DFT results

* bare Cu(111) versus amorphous SiO2 with 4.1 OH per nm², initial uptake of (cyclopentadienyl)tris(dimethylamido)hafnium after the inhibitor 1-hexyne (100 Pa; a full layer wherever it stays), precursor at 10 Pa: transition-state theory on rev-vdW-DF2//r2SCAN+rVV10 (no better than guessing on published processes) (remark: this method missed its lab check on sticking probabilities; first steps on ideal surfaces, not a film's selectivity; one patch of a glass that a learned potential made; the slab has a lower form; this approach missed its lab check on selectivity; uptake on Cu(111) is rough) lg of the substrate-to-substrate uptake rate ratio, Cu(111) divided by SiO2, T = 150 °C -1.6, lg of the substrate-to-substrate uptake rate ratio, Cu(111) divided by SiO2, T = 250 °C -46.3, lg of the substrate-to-substrate uptake rate ratio, Cu(111) divided by SiO2, T = 350 °C -40.3